{"compound": "YZr2Au", "space_group": "P4mm", "system": "on the lattice of YZr2Ni", "method": "r²SCAN", "remark": "doubtful", "e-ph resistivity at room temperature (I ∥ ab) [μΩ-cm]": 122.4, "phonon resistivity ρ_ph parallel to c at room temperature [μΩ-cm]": 162.5, "electron-phonon coupling constant λ": 3.459, "conduction-electron mean free path at room temperature [nm]": 1.743}
{"compound": "Ta5NbC6", "space_group": "P-62m", "method": "PBEsol", "mean atomic volume [Å³ per atom]": 11.9}
{"compound": "W2Mo2Si7Ge", "space_group": "I4mm", "system": "at 4.5 GPa", "method": "optPBE-vdW", "near-Fermi-level density of states (DOS, window half-width ≈ 0.4 eV) [states/eV per atom]": 0.145}
{"compound": "CaMg5P4", "space_group": "P-3m1", "method": "PBE0", "calculated lowest direct band-gap energy E_dir [eV]": 3.475}
{"compound": "RbTlIn2Cl4", "space_group": "P2/m", "system": "+3.6% biaxial strain in the (010) plane, other dimensions held", "method": "PBEsol", "strain energy [meV atom⁻¹]": 11.16, "average in-plane normal stress (+ tensile, − compressive) [GPa]": 1.415}
{"compound": "TaVPd10", "space_group": "C2/m", "system": "on the lattice of HfTaPd10", "method": "PBEsol", "frequency of the lowest Γ-point optical mode (negative values denote imaginary frequencies) [1/cm]": 67.20}
{"compound": "HfPdSi", "space_group": "Pnma", "method": "PBEsol", "bulk modulus B_0 [GPa]": 186}
{"compound": "CsSrCO3F", "space_group": "P-6m2", "method": "r²SCAN", "remark": "doubtful", "harmonic mean of the directional hole effective masses [mₑ]": 2.177}